r²SCAN gives Sc₂Te in P4/nmm, no. 129 an E_surf for the lowest-energy termination of the most easily formed face of 0.31 J/m^2 and a work function of the most stable termination of the lowest-energy surface of 3.73 eV.
r²SCAN predicts that Ba₃Sc₂Cu₆In₂O₅ in Pmm2, no. 25 has an E_surf for the lowest-energy termination of the most easily formed face of 0.47 J/m^2 and a work function of the most stable termination of the lowest-energy surface of 1.64 eV.
r²SCAN predicts that SrSc₈As₄Se₆ in P2/m, no. 10 has an E_surf for the lowest-energy termination of the most easily formed face of 0.59 J/m^2 and a work function of the most stable termination of the lowest-energy surface of 1.13 eV.
r²SCAN+rVV10 gives TlSnNb₂S₄ in P3̄m1, no. 164 an E_surf for the lowest-energy termination of the most easily formed face of 0.22 J/m^2 and a work function of the most stable termination of the lowest-energy surface of 6.12 eV.
r²SCAN gives SrScS₂ in R3̄m, no. 166 an E_surf for the lowest-energy termination of the most easily formed face of 0.54 J/m^2 and a work function of the most stable termination of the lowest-energy surface of 2.00 eV.
r²SCAN+rVV10 gives SrHf₂N₃ in P3̄m1, no. 164 an E_surf for the lowest-energy termination of the most easily formed face of 1.35 J/m^2 and a work function of the most stable termination of the lowest-energy surface of 3.34 eV.
GGA-PBEsol gives CsBa2Ir2Si7 in Cmcm an E_surf for the lowest-energy termination of the most easily formed face of 0.04 J/m^2 and a work function of the most stable termination of the lowest-energy surface of 1.34 eV.
r²SCAN gives ordered Sr₀.₅Ca₀.₅YSc₂Si₂S₂ in P2₁/m, no. 11 an E_surf for the lowest-energy termination of the most easily formed face of 0.41 J/m^2 and a work function of the most stable termination of the lowest-energy surface of 1.77 eV.
r²SCAN gives CsSc₃Ru₂Sn in I4/mmm, no. 139 an E_surf for the lowest-energy termination of the most easily formed face of 0.06 J/m^2 and a work function of the most stable termination of the lowest-energy surface of 1.06 eV.
r²SCAN predicts that CsY₁₈Au₃₈ in Fmm2, no. 42 has an E_surf for the lowest-energy termination of the most easily formed face of 1.14 J/m^2.
r²SCAN predicts that KCa2Ta3O10 in P21/m has an E_surf for the lowest-energy termination of the most easily formed face of 0.31 J/m^2.
r²SCAN predicts that A15 Ta₃Pt (element: Pt) has an E_surf for the lowest-energy termination of the most easily formed face of 2.53 J/m^2, a work function of the most stable termination of the lowest-energy surface of 4.91 eV and a top-view Pt coverage of the most stable facet of 54 %.
r²SCAN predicts that Sc₃CO₂ in C2/m, no. 12 has an E_surf for the lowest-energy termination of the most easily formed face of 1.27 J/m^2 and a work function of the most stable termination of the lowest-energy surface of 1.75 eV.
r²SCAN gives Cr₃₁Rh₅Al₄ in P4/mmm, no. 123 (element: Rh) an E_surf for the lowest-energy termination of the most easily formed face of 2.52 J/m^2 and a work function of the most stable termination of the lowest-energy surface of 4.24 eV.
r²SCAN+rVV10 predicts that BaLa₂SbTe₂ in P3̄m1, no. 164 has an E_surf for the lowest-energy termination of the most easily formed face of 0.55 J/m^2 and a work function of the most stable termination of the lowest-energy surface of 2.78 eV.
r²SCAN gives BaPdGe₃ in I4mm, no. 107 (element: Pd) an E_surf for the lowest-energy termination of the most easily formed face of 0.64 J/m^2 and a top-view Pd coverage of the most stable facet of 1 %.
r²SCAN gives BaMn₃Co₈Ge₃As₂ in P4/mmm, no. 123 an E_surf for the lowest-energy termination of the most easily formed face of 0.68 J/m^2 and a work function of the most stable termination of the lowest-energy surface of 1.28 eV.
r²SCAN predicts that BaTaN₂ in P4/nmm, no. 129 has an E_surf for the lowest-energy termination of the most easily formed face of 0.21 J/m^2 and a work function of the most stable termination of the lowest-energy surface of 3.08 eV.
r²SCAN predicts that Nb₂W₃Ir in P4/mmm, no. 123 (element: Ir) has an E_surf for the lowest-energy termination of the most easily formed face of 2.42 J/m^2 and a work function of the most stable termination of the lowest-energy surface of 4.46 eV.
GGA-PBEsol predicts that CsLa₂Ir₂Si₇ in Cmcm, no. 63 has an E_surf for the lowest-energy termination of the most easily formed face of 0.03 J/m^2 and a work function of the most stable termination of the lowest-energy surface of 1.28 eV.
r²SCAN gives Ac6AsS5 in C2/m an E_surf for the lowest-energy termination of the most easily formed face of 0.65 J/m^2 and a work function of the most stable termination of the lowest-energy surface of 1.84 eV.
r²SCAN+rVV10 gives Ca₅B₃N₆ in Im3̄m, no. 229 an E_surf for the lowest-energy termination of the most easily formed face of 0.71 J/m^2.
r²SCAN gives Ta₇PtB₈ in Pmmn, no. 59 (element: Pt) an E_surf for the lowest-energy termination of the most easily formed face of 2.34 J/m^2, a work function of the most stable termination of the lowest-energy surface of 5.47 eV and a top-view Pt coverage of the most stable facet of 78 %.
r²SCAN+rVV10 gives CsLa₃Pd₂Te₃ in P3̄m1, no. 164 an E_surf for the lowest-energy termination of the most easily formed face of 0.47 J/m^2.